Simulation summary

compound  symmetry  case  theory  result
Sr₂Ir₃Ge₅  Ibam, #72  -  r2SCAN meta-GGA  n(Ir 5d) per atom summed over filled states 8.2; occupied Ir 5d band centre relative to E_F -2.97 eV; n(Ge 4s) per atom summed over filled states 1.5; occupied Ge 4s band centre relative to E_F -8.99 eV; n(Ge 4p) per atom summed over filled states 2.9; occupied Ge 4p band centre relative to E_F -3.64 eV
YSc₃  Pmmn, #59  -  r2SCAN meta-GGA  resistivity–mean free path product along the worst axis 31.5 ×10⁻¹⁶ Ω m²; charge-current spin polarization P_j -2 %
Zr₃SbS₈  R3̄m, #166  -  r²SCAN+rVV10  real permittivity ε′ at 633 nm 11; imaginary part of the dielectric constant at a wavelength of 633 nm 5.4
Mg₂VSbO₆  R3, #146  121Sb Mössbauer resonance  r2SCAN meta-GGA  Sb IS vs. InSb 7.64 mm/s; electric quadrupole interaction parameter eQV_zz for antimony -0.12 mm/s; zz component of the Sb electric-field-gradient tensor in its principal axis system 0.28 ×10²¹ V/m²; η of the EFG at Sb 0.08